{"formula": "Hg2ZnTe3", "sg": "P1", "case": "Bi substituting for Te (site 5 of 6), 1 in 12", "xc": "PBEsol", "substitution energy E_sub [eV]": 1.19}
{"formula": "LaRu₃B₂", "sg": "P6/mmm", "case": "substitutional carbon on the boron site, substitution level 1/12", "xc": "PET-OMAD-S (machine-learned potential)", "substitution energy E_sub [eV]": 0.88}
{"formula": "NaLaOSe", "sg": "R3m", "case": "substitutional chlorine on the selenium site, substitution level 1/13", "xc": "r2SCAN", "remark": "doubtful: it includes the strain energy of another functional's geometry", "substitution energy E_sub [eV]": 0.46}
{"formula": "CdHg₄Te₅", "sg": "F222", "case": "substitutional copper on the mercury site (site 1 of 2), substitution level 1/12", "xc": "PET-OMat-S+D3(BJ) (machine-learned potential)", "substitution energy E_sub [eV]": 0.38}
{"formula": "KNaVF₆", "sg": "F4̄3m", "case": "substitutional tantalum on the vanadium site, substitution level 1/4", "xc": "MS2", "remark": "doubtful: it includes the strain energy of another functional's geometry", "substitution energy E_sub [eV]": -2.61}
{"formula": "InAlPAs", "sg": "R3m", "case": "Sn substituting for In, 1 in 7", "xc": "SevenNet-l3i5 (machine-learned potential)", "substitution energy E_sub [eV]": 0.41}
{"formula": "m-ZrO₂", "case": "substitutional chlorine on the oxygen site (4-fold site), substitution level 1/16", "xc": "PBE", "substitution energy E_sub [eV]": 5.13}
{"formula": "Ti4Ga3Al", "sg": "Pmmm", "case": "Sn substituting for Ga (site 1 of 3), 1 in 12", "xc": "PET-MAD-S 1.6 (machine-learned potential)", "substitution energy E_sub [eV]": 0.63}
{"formula": "Ag2Ga2TeSe3", "sg": "Fmm2", "case": "Zn substituting for Ga, 1 in 8", "xc": "r2SCAN", "substitution energy E_sub [eV]": 0.15}
{"formula": "GaAlN2", "sg": "Pmc21", "case": "Hg substituting for Ga, 1 in 8", "xc": "MACE-MPA-0 (machine-learned potential)", "substitution energy E_sub [eV]": 4.65}
{"formula": "PbSb₂Te₄", "case": "substitutional aluminum on the lead site in a sheet, substitution level 1/4", "xc": "SevenNet-0 (machine-learned potential)", "substitution energy E_sub [eV]": 0.15}
{"formula": "TiNb2MoSi8", "sg": "C222", "case": "Ga substituting for Si (next to 1 Mo, 3 Nb, 9 Si and 1 Ti), 1 in 16", "xc": "r2SCAN", "substitution energy E_sub [eV]": 0.19}
{"formula": "CdZn₂Te₃", "sg": "P3m1", "case": "substitutional gold on the zinc site (site 1 of 2), substitution level 1/8", "xc": "r2SCAN", "substitution energy E_sub [eV]": 1.54}
{"formula": "Sn₃S₅Se", "sg": "P3m1", "case": "substitutional tellurium on the sulfur site (site 1 of 5), substitution level 1/20", "xc": "LAK", "remark": "doubtful: it includes the strain energy of another functional's geometry", "substitution energy E_sub [eV]": 1.06}
{"formula": "HfNbCN", "sg": "R3m", "case": "Ta substituting for Nb, 1 in 7", "xc": "PBEsol", "substitution energy E_sub [eV]": -0.02}
{"formula": "GeSi2N4", "sg": "Pm", "case": "S substituting for N (site 4 of 8), 1 in 16", "xc": "MACE-MPA-0 (machine-learned potential)", "substitution energy E_sub [eV]": 2.73}